Simulation summary

α-In₂Se₃-type monolayer Ga₂Se₂Te (Se-Ga-Se-Ga-Te, bottom to top), relaxed from a polar start, fourfold metal below and sixfold above; GGA-PBEsol (remark: not checked against measurements; rough, as the gap is nearly or fully closed); thickness measured from the bottom atomic plane to the top atomic plane 6.42 angstrom; signed height of the middle anion over the average metal z 0.407 angstrom; out-of-plane 2D polarization (positive upward) -5.91 pC/m; V(top vacuum) − V(bottom vacuum) -0.667 V
beta-Ga2O3 (C2/m), Au on Ga's site, on the Ga site with 6 O neighbours at a mean 2.00 Å, net spin 0 μB at charge 0 and 1 μB at charge -1; DD-r2SCAN (remark: the host also self-traps holes; from an extrapolated curve; such barriers missed their lab check, and real ones can be far lower); height of the crossing point above the initial-state minimum in the configuration coordinate diagram, hole capture at q = -1 1.36 eV